DFT results

When an inhibitor layer of 1-hexene (bound by BuCHCH2 → BuCHCH2*) on clean (110) facet of Mo (1.54 nm² cell, 0.7 molecules per nm²) is calculated with transition-state theory on optB88-vdW//r²SCAN+rVV10 (remark: r2SCAN+rVV10 missed its lab check on layers' densities and losses; another form of the layer is likelier), the log10 of the rate constant of molecular desorption in s⁻¹ (150 °C) is -5.6, the log10 of the rate constant of molecular desorption in s⁻¹ (250 °C) is -0.9, the log10 of the rate constant of molecular desorption in s⁻¹ (350 °C) is 2.3 and the log10 of the rate constant of molecular desorption in s⁻¹ (450 °C) is 4.6.
We ran rev-vdW-DF2//r²SCAN+rVV10 on dicobalt hexacarbonyl tert-butylacetylene adsorbed on clean (0001) facet of Co (1.47 nm² cell) (remark: this method missed its lab check on desorption) and found that its molecular adsorption energy (negative if bound) is -4.37 eV.
When the reaction SiH3(NSi2H6) → SiH2(NSi2H6)* + H* at a full inhibitor layer of aniline (bound by aniline → C6H6N* + ½ H2; 2.7 per nm²), less one molecule per cell, on clean (110) facet of W (1.48 nm² cell) is calculated with rev-vdW-DF2//r²SCAN+rVV10 (remark: not checked against measurements; from a constrained structure, not a true saddle), the transition-state energy (relative to the separated reactants) is -3.59 eV and the shift of the transition-state energy by the inhibitor (inhibited less uninhibited surface, each at its best site) is 2.40 eV.
We ran optB88-vdW//r²SCAN+rVV10 on the reaction O-[C3H9Si]* + HfCl4 → O-HfCl3* + [C3H9Si]Cl at a full inhibitor layer of (dimethylamino)trimethylsilane (bound by SiMe3(NMe2) + H* → SiC3H9* + C2H7N; 2.8 per nm²) on (0001)-oriented wurtzite ZnO with a hydroxyl-terminated surface carrying 5.6 bridged OH groups/nm² (1.44 nm² cell) (remark: not checked against measurements; the polar slab has an unscreened field; the top may be a constrained point on the way into the layer) and found that its transition-state energy (relative to the separated reactants) is 0.22 eV.
When tetrakis(dimethylamido)hafnium adsorbed on a full inhibitor layer of ethanol (bound by EtOH → C2H5O* + H*; 5.1 per nm²), less one molecule per cell, on bare C54 TiSi<sub>2</sub>(001) surface (1.57 nm² cell) is calculated with r²SCAN+rVV10 (remark: not checked against measurements; the slab has a lower form), the molecular adsorption energy (negative if bound) is -0.83 eV.
When the reaction [C8H17O3P]H* + MoCl5 → [C8H17O3P]MoCl4* + HCl at a full inhibitor layer of octylphosphonic acid (bound by OctPO3H2 + OH* → PC8H18O3* + H2O; 4.1 per nm²) on a-SiO<sub>2</sub> (4.1 OH/nm²) (1.45 nm² cell, gas at 10 Pa) is calculated with transition-state theory on optB88-vdW//r²SCAN+rVV10 (remark: not checked against measurements; a higher saddle may lie on the way; no saddle was found; one patch of a glass that a learned potential made; the products lie above the transition state; the slab has a lower form; with estimated vibrations), the log10 of the net rate per site in s⁻¹, ignoring competing reactions (250 °C) is -8.0, the log10 of the net rate per site in s⁻¹, ignoring competing reactions (400 °C) is -6.2 and the log10 of the net rate per site in s⁻¹, ignoring competing reactions (550 °C) is -5.1.
When the reaction MoO2Cl2 → MoO2Cl* + Cl* at a full inhibitor layer of 1,3-diisopropylimidazol-2-ylidene (bound by IiPr → C9H15N2* + ½ H2; 1.7 per nm²) on bare TiN(100) (1.78 nm² cell) is calculated with rev-vdW-DF2//r²SCAN+rVV10 (remark: not checked against measurements; from a constrained structure, not a true saddle; its electronic state is in doubt), the transition-state energy (relative to the separated reactants) is -2.62 eV, the activation barrier (from the adsorbed state) is 0.71 eV and the shift of the transition-state energy by the inhibitor (inhibited less uninhibited surface, each at its best site) is 0.63 eV.
When the reaction MoOCl3* + H2 → MoHOCl2* + HCl on amorphous TiO<sub>2</sub> surface of 4.1 OH/nm² carrying the O-MoOCl<sub>3</sub>* product of the MoOCl<sub>4</sub> step O-H* + MoOCl<sub>4</sub> → O-MoOCl<sub>3</sub>* + HCl (1.46 nm² cell, gas at 10 Pa) is calculated with transition-state theory on rev-vdW-DF2//r²SCAN+rVV10 (remark: not checked against measurements; one patch of a glass that a learned potential made; with estimated vibrations), the Arrhenius activation energy of desorption of the gaseous product (250 °C) is 0.23 eV and the log10 of the rate constant of desorption of the gaseous product in s⁻¹ (250 °C) is 11.9.
We ran transition-state theory on rev-vdW-DF2//r²SCAN+rVV10 on the reaction [C7H7N]H* + Hf(NMe2)4 → [C7H7N]Hf(NMe2)3* + HNMe2 (Hf(NMe2)4 = tetrakis(dimethylamido)hafnium) at a full inhibitor layer of p-toluidine (bound by toluidine → C7H8N* + ½ H2; 1.9 per nm²) on clean (0001) facet of Ru (1.57 nm² cell, gas at 10 Pa) (remark: not checked against measurements; with estimated vibrations) and found that its log10 of the net rate per site in s⁻¹, ignoring competing reactions (150 °C) is -7.4, its log10 of the net rate per site in s⁻¹, ignoring competing reactions (250 °C) is -7.3 and its log10 of the net rate per site in s⁻¹, ignoring competing reactions (350 °C) is -7.2.
We ran rev-vdW-DF2//r²SCAN+rVV10 on the reaction Si3H8 → SiH(SiH3)2* + H* (with one of the surface's OH pulled off it and onto the Si in the product's settled form, so that the unit has no bond to the surface) on amorphous Al2O3 with 7.2 OH per nm² (1.11 nm² cell) (remark: r2SCAN+rVV10 missed its lab check on barriers; a higher saddle may lie on the way; one patch of a glass that a learned potential made; the slab has a lower form) and found that its transition-state energy (relative to the separated reactants) is 0.71 eV.
We ran transition-state theory on optB88-vdW//r²SCAN+rVV10 on the reaction HfCl4 → HfCl3* + Cl* at a full inhibitor layer of FC6H4NH2 (bound by FC6H4NH2 + OH* → C6H5NF* + H2O; 3.3 per nm²), less one molecule per cell, on a-HfO<sub>2</sub> (6.7 OH/nm²) (1.19 nm² cell, gas at 10 Pa) (remark: not checked against measurements; one patch of a glass that a learned potential made; the product can fall back, so it assumes a further step that takes 1 s; with estimated vibrations) and found that its log10 of the net rate per site in s⁻¹, ignoring competing reactions (150 °C) is -11.0, its log10 of the net rate per site in s⁻¹, ignoring competing reactions (250 °C) is -8.7 and its log10 of the net rate per site in s⁻¹, ignoring competing reactions (350 °C) is -7.2.
We ran transition-state theory on r²SCAN+rVV10 on (cyclopentadienyl)tris(dimethylamido)hafnium adsorbed on (0001) surface of β-Si<sub>3</sub>N<sub>4</sub> bearing 6.0 chlorine atoms and 6.0 NH groups per square nanometer (1.50 nm² cell) (remark: not checked against measurements) and found that its log10 of the rate constant of molecular desorption in s⁻¹ (150 °C) is 12.7.
We ran transition-state theory on optB88-vdW//r²SCAN+rVV10 on the reaction [C6H5N]H* + AlEt3 → [C6H5N]AlEt2* + C2H6 (AlEt3 = triethylaluminium) at a full inhibitor layer of aniline (bound by aniline → C6H6N* + ½ H2; 5.4 per nm²) on bare Cu(111) (1.48 nm² cell, gas at 10 Pa) (remark: not checked against measurements; a lower path may exist; from a constrained structure, not a true saddle; the final products' energy is unknown; with estimated vibrations) and found that its log10 of the net rate per site in s⁻¹, ignoring competing reactions (150 °C) is -60.8, its log10 of the net rate per site in s⁻¹, ignoring competing reactions (250 °C) is -49.5 and its log10 of the net rate per site in s⁻¹, ignoring competing reactions (350 °C) is -41.8.
We ran r²SCAN+rVV10 on the reaction C6H6N* + H2 → aniline + H* at a full inhibitor layer of aniline (bound by aniline + OH* → C6H6N* + H2O; 2.7 per nm²) on amorphous MoO3 with 4.1 OH per nm² (a model of molybdenum's native oxide) (1.46 nm² cell) (remark: a structure isn't fully relaxed; one patch of a glass that a learned potential made) and found that its length of the new H-Mo bond in the product is 1.70 Å.
We ran HSE06-D3(BJ)//r²SCAN+rVV10 on the reaction O-H* + Hf(NMe2)4 → O-Hf(NMe2)3* + HNMe2 (with further changes of bonds; Hf(NMe2)4 = tetrakis(dimethylamido)hafnium) on GaN(0001) with every outermost Ga atom capped, 75% by OH and 25% by H<sub>2</sub>O (1.05 nm² cell) (remark: r2SCAN+rVV10 missed its lab check on barriers; a lower path may exist; the polar slab has an unscreened field; the slab has a lower form) and found that its transition-state energy (relative to the separated reactants) is -0.69 eV.
We ran transition-state theory on r²SCAN+rVV10 on the reaction O-H* + MoO2Cl2 → O-MoO2Cl* + HCl at a full inhibitor layer of 3-hexyne (bound by hexyne + H* → C6H11*; 2.7 per nm²) on amorphous WO3 with 4.1 OH per nm² (a model of tungsten's native oxide) (1.46 nm² cell, gas at 10 Pa) (remark: not checked against measurements; from a constrained structure, not a true saddle; one patch of a glass that a learned potential made; with estimated vibrations) and found that its log10 of the net rate per site in s⁻¹, ignoring competing reactions (250 °C) is -10.6, its log10 of the net rate per site in s⁻¹, ignoring competing reactions (400 °C) is -8.4 and its log10 of the net rate per site in s⁻¹, ignoring competing reactions (550 °C) is -7.0.
We ran RPBE//r²SCAN+rVV10 on the reaction N-H* + MoF6 → N-MoF5* + HF on θ-TaN(0001), with a full layer of NH in the places of the next N (0.89 nm² cell) (remark: not checked against measurements; its electronic state is in doubt) and found that its reaction energy (from the separated reactants to the adsorbed products) is 0.28 eV, its reaction energy (from the separated reactants to the separated products) is 0.04 eV and its desorption energy of the gaseous product is -0.24 eV.
We ran RPBE//r²SCAN+rVV10 on the reaction Ru(EtCp)(NC4H4) → Ru(EtCp)* + NC4H4* (Ru(EtCp)(NC4H4) = (ethylcyclopentadienyl)(pyrrolyl)ruthenium) on clean (111) facet of Pt (1.07 nm² cell) (remark: not checked against measurements; its electronic state is in doubt) and found that its reaction energy (from the separated reactants to the adsorbed products, with the surface annealed) is 0.17 eV.
When H2 adsorbed on hydroxylated monoclinic ZrO2(-111), with 4.5 bridging OH per nm², carrying the product of O-H* + Ru(EtCp)(dmpd) → O-Ru(EtCp)* + Hdmpd (1.33 nm² cell, gas at 10 Pa) is calculated with transition-state theory on rev-vdW-DF2//r²SCAN+rVV10 (remark: not checked against measurements; includes a rearrangement of the surface), the log10 of the equilibrium fractional coverage by the intact molecule, ignoring reactions (250 °C) is -10.0.